Simulation summary

| Crystal | Case | Method | Remark | Fermi-contact term A_iso for Ga-69, atom of highest spin density, q = +2 [MHz] |
|---|---|---|---|---|
| O-deficient site (V_O) with added H close to the a-Al2O3/a-In3GaZn2O8 interface | at a depth of 1.3 Å in amorphous In3GaZn2O8 from interface 1 | HSE06 | one site in one model; the passivant doesn't stay bonded at the defect; this method missed its lab check | 1736.2 |